Task: estimate the r2SCAN meta-GGA result for CaAgAu2Ga2 (P-3m1).
Answer: bandwidth of hyperbolic dispersion 0.00 eV and average interband contribution to Im(ε) in the 800–2500 nm range 23

Q: What does r2SCAN meta-GGA give for CuPtZr₄ (P4/mmm)?
A: The bandwidth of hyperbolic dispersion is 0.00 eV and the average interband contribution to Im(ε) in the 800–2500 nm range is 46.

Task: estimate the r2SCAN meta-GGA result for YAg2Zn10 (Fmmm).
Answer: bandwidth of hyperbolic dispersion 0.00 eV and average interband contribution to Im(ε) in the 800–2500 nm range 53

Task: estimate the r2SCAN meta-GGA result for Ga₂LaPdRh (P4/nmm).
Answer: bandwidth of hyperbolic dispersion 0.00 eV and average interband contribution to Im(ε) in the 800–2500 nm range 44

Q: What does r2SCAN meta-GGA give for Cu₂Ga₂Zr (I4/mmm)?
A: The bandwidth of hyperbolic dispersion is 0.00 eV and the average interband contribution to Im(ε) in the 800–2500 nm range is 25.

Q: What does r2SCAN+rVV10 give for Br₄NaTe (Cccm)?
A: The bandwidth of hyperbolic dispersion is 1.81 eV and the average interband contribution to Im(ε) in the 800–2500 nm range is 2.3.

Task: estimate the r2SCAN meta-GGA result for In₆MgNiSr₂ (P3̄m1).
Answer: bandwidth of hyperbolic dispersion 0.00 eV and average interband contribution to Im(ε) in the 800–2500 nm range 40

Task: estimate the r2SCAN meta-GGA result for Pd2TaIn (P4/mmm).
Answer: bandwidth of hyperbolic dispersion 0.00 eV and average interband contribution to Im(ε) in the 800–2500 nm range 27

Task: estimate the r2SCAN meta-GGA result for CaY3Pt2 (Pmc21).
Answer: bandwidth of hyperbolic dispersion 0.00 eV and average interband contribution to Im(ε) in the 800–2500 nm range 27

Q: What does r2SCAN meta-GGA give for AlNiZr₂ (P1̄)?
A: The bandwidth of hyperbolic dispersion is 0.00 eV and the average interband contribution to Im(ε) in the 800–2500 nm range is 49.

Task: estimate the r2SCAN meta-GGA result for CuYZn₁₁ (C2/m).
Answer: bandwidth of hyperbolic dispersion 0.00 eV and average interband contribution to Im(ε) in the 800–2500 nm range 42

Task: estimate the r2SCAN meta-GGA result for Al₃Ge₂IrLa₃ (P6̄2m).
Answer: bandwidth of hyperbolic dispersion 0.03 eV and average interband contribution to Im(ε) in the 800–2500 nm range 14

Q: What does r2SCAN meta-GGA give for BiMg₄Ni (C2/c)?
A: The bandwidth of hyperbolic dispersion is 0.00 eV and the average interband contribution to Im(ε) in the 800–2500 nm range is 31.

Q: What does r2SCAN meta-GGA give for BaGa₂La₂Ni₄ (C2/m)?
A: The bandwidth of hyperbolic dispersion is 0.00 eV and the average interband contribution to Im(ε) in the 800–2500 nm range is 36.

Task: estimate the r2SCAN meta-GGA result for Ni₂PdTi (P4/mmm).
Answer: bandwidth of hyperbolic dispersion 0.00 eV and average interband contribution to Im(ε) in the 800–2500 nm range 28

Q: What does r2SCAN meta-GGA give for Ga₄RuY (P2₁/m)?
A: The bandwidth of hyperbolic dispersion is 0.00 eV and the average interband contribution to Im(ε) in the 800–2500 nm range is 47.

Q: What does r2SCAN meta-GGA give for SrNiPdAs2 (I4/mmm)?
A: The bandwidth of hyperbolic dispersion is 0.00 eV and the average interband contribution to Im(ε) in the 800–2500 nm range is 29.

Q: What does r2SCAN meta-GGA give for GaIrNb₁₄ (Cmmm)?
A: The bandwidth of hyperbolic dispersion is 0.00 eV and the average interband contribution to Im(ε) in the 800–2500 nm range is 65.

Task: estimate the r2SCAN meta-GGA result for Au₄Bi₃Ga₂ (C2/m).
Answer: bandwidth of hyperbolic dispersion 0.00 eV and average interband contribution to Im(ε) in the 800–2500 nm range 67

Task: estimate the r2SCAN meta-GGA result for Ni2IrZn (Pmm2).
Answer: bandwidth of hyperbolic dispersion 0.00 eV and average interband contribution to Im(ε) in the 800–2500 nm range 54

Q: What does r2SCAN meta-GGA give for AgLa₂Zr (P4/mmm)?
A: The bandwidth of hyperbolic dispersion is 0.00 eV and the average interband contribution to Im(ε) in the 800–2500 nm range is 49.

Task: estimate the r2SCAN meta-GGA result for MgRh₂Sc (P4/mmm).
Answer: bandwidth of hyperbolic dispersion 0.00 eV and average interband contribution to Im(ε) in the 800–2500 nm range 32

Q: What does r2SCAN meta-GGA give for Ga₈PdZr₂ (P4/mmm)?
A: The bandwidth of hyperbolic dispersion is 0.00 eV and the average interband contribution to Im(ε) in the 800–2500 nm range is 48.

Task: estimate the r2SCAN meta-GGA result for Ca₂N₄NbTa (P2/m).
Answer: bandwidth of hyperbolic dispersion 0.34 eV and average interband contribution to Im(ε) in the 800–2500 nm range 2.8